{"compound": "polar o-phase (Pca21) Hf0.5Zr0.5O2 (001) layer between two grounded Mo (001) contacts", "system": "8 cation planes thick, ordered alloy, bcc Mo strained to fit the film, abrupt single-domain model, polarization counted from cubic fluorite, at the interface that the polarization points toward", "method": "r2SCAN+rVV10", "remark": "not checked against measurements; the electrode is strained by up to 5.6%", "areal density of contacts from the film's O to the electrode's Mo [per nm²]": 9.5, "shortest length of contacts from the film's O to the electrode's Mo [Å]": 2.07, "mean length of contacts from the film's O to the electrode's Mo [Å]": 2.20, "areal density of contacts from the film's Zr to the electrode's Mo [per nm²]": 17.0, "shortest length of contacts from the film's Zr to the electrode's Mo [Å]": 2.77, "mean length of contacts from the film's Zr to the electrode's Mo [Å]": 3.37}